We ran r2SCAN meta-GGA on TaNbN2 in Pm and found that its mean distance from N to its 5 nearest neighbours is 2.144 Å.
We ran r2SCAN meta-GGA on Nb₃Ta₃C₅N in Pm, No. 6 and found that its mean distance from N to its 5 nearest neighbours is 2.193 Å and its mean distance from C to its 5 nearest neighbours is 2.187 Å.